Calculated properties

compound & symmetry & case & method & remark & ballistic conductance per unit width at E − EF = -0.2 eV [G₀/nm] & ballistic conductance per unit width at E − EF = -0.1 eV [G₀/nm] & ballistic conductance per unit width at E − EF = +0.1 eV [G₀/nm] & ballistic conductance per unit width at E − EF = +0.2 eV [G₀/nm] \\
\hline
Cu & Fm-3m & free-standing 5.06 nm thick (110) film, 40 atomic layers, 300 K, current along [001] & RPBE on rescaled r2SCAN geometries & not checked against measurements & 60.9 & 61.6 & 62.1 & 61.7 \\